ZnGa4ON4 (R3m) by r²SCAN → crystal density 6.01 g/cm3, energy relative to the most stable decomposition products 7 meV atom⁻¹, cohesive energy Ec 4.30 eV per atom
Ge3Te2Cl6 (P-3) by GGA-PBEsol → crystal density 3.11 g/cm3, energy relative to the most stable decomposition products 51 meV atom⁻¹, electronic DOS g(EF) 0.15 per eV per atom